Calculated properties

## alpha-gallium nitride, (10-10) surface, thickness t = 8.3 Å
revPBE+D3(BJ) results
ionization potential (IP): 5.40 eV
experimental value: GaN (P63mc): ionisation energy = 7.5 eV (p-type; sum of electron affinity and band gap)

## Cs2PtCl3I3 (R3m), (11-20) surface, 8.0 Å film
GGA-PBE results
ionization potential (IP): 6.00 eV

## MoP4 (molybdenum tetraphosphide) (C2/c), (001) surface, thickness t = 11.0 Å
MACE-MPA-0 (machine-learned potential) results
surface energy: 0.93 J/m²

## ScInN2, film with its surfaces parallel to the (11-20) planes, approximately 7 Å thick, with Al on the outermost Sc sites
GGA-PBEsol results
CBM depth below vacuum: 4.22 eV

## low cristobalite (silica), (001) surface, thickness t = 10.6 Å
GGA-PBE results
CBM depth below vacuum: 4.45 eV
experimental value: SiO2 (amorphous): electron affinity = 0.9 eV (298 K)

## TiCrSb2 (P-3m1)
PW91 results
average electron speed at the Fermi level: 2.384 10⁵ m/s
maximum atom-resolved spin moment: 2.560 Bohr magnetons

## Na2TaNbO6 (R3), neutral Na vacancy defect (Vac(Na)) (site 2 of 2), 40 atoms per supercell
r2SCAN meta-GGA results
theoretical maximum gap around the Fermi energy: 2.998 eV
theoretical energy gap between occupied and unoccupied states: 0.000 eV

## In3Al2GaN6 (Cm)
HSE06 hybrid DFT results
theoretical maximum gap around the Fermi energy: 1.758 eV
theoretical energy gap between occupied and unoccupied states: 1.758 eV

## MnHgSe2 (Cm), Cu on the Mn site (Cu(Mn)), 1 out of 8
r2SCAN meta-GGA results
remark: doubtful: the moment doesn't fit the electron count, so bands are partly filled on this k-mesh
net spin magnetization integrated over the cell: 4.971 Bohr magnetons
maximum atom-resolved spin moment: 4.252 Bohr magnetons

## HfZrTi2O8 (Pm)
PET-OMat-S (machine-learned potential) results
volume per atom: 19.0 Å³ per atom

## Mg3Mn2O5 (C2/m), neutral O vacancy defect (Vac(O)) (next to 2 Mg and 4 Mn), 30 atoms per supercell
GGA-PBEsol results
remark: not the ground state
mean outward displacement of first-shell atoms from the defect site: -0.028 Å
maximum host-atom displacement Δr_max: 0.076 Å

## NbS (niobium monosulfide) (P-6m2), (11-20) surface, thickness t = 4.9 Å
MS2 results
remark: doubtful: it includes the strain energy of another functional's geometry
surface energy: 1.07 J/m²

## TaV4 (C2/m), (110) surface, thickness t = 12.2 Å
GGA-PBEsol results
work function φ: 4.39 eV

## W2SSe3 (P21/m), nanosheet, 2-layer slab
HSE06@PBE results
theoretical energy band gap: 1.80 eV

## Zn2SeTe (P3m1), (11-20) surface, 4.2 Å film
HSE06@PBE results
ionization potential (IP): 6.40 eV

## Zr2InC MAX phase, neutral In vacancy defect (Vac(In)), 32-atom supercell, referenced to the pure elements
r2SCAN meta-GGA results
remark: doubtful: it includes the strain energy of another functional's geometry
defect formation energy: 2.73 eV